According to DFT-LDA, Ga₂InPAs₂ (space group Imm2) has a calculated band gap of 0.25 eV.

Experimentally, In0.5Al0.5P (alloy, F-43m) has a smallest direct gap of 2.61 eV (film, 6e+17 carriers per cm³, p-type cladding layer in laser structure, photoreflectance). According to DFT-LDA, ordered In₀.₅Al₀.₅P (space group P4̄m2) (+1.5% biaxial strain in the (110) plane) has a calculated band gap of 1.27 eV.

According to M06-SX, Ag4HClBr2 (space group P2/m) has a calculated band gap of 1.25 eV.

According to DFT-LDA, CdPbS₂ (space group R3̄m) has a calculated band gap of 0.72 eV.

At the HISS level, InSb₃STe₅ (space group Pm) shows a calculated band gap of 0.48 eV.

According to OFR2, C₂MgN₂S₂ (space group P2₁/c) (on the lattice of C2HgN2S2) has a calculated band gap of 2.97 eV.

At the DFT-LDA level, MgLiSeCl (space group R3m) shows a calculated band gap of 2.83 eV.

At the HSE06 hybrid DFT level, HgCd₂SSe₂ (space group P1) shows a calculated band gap of 1.08 eV.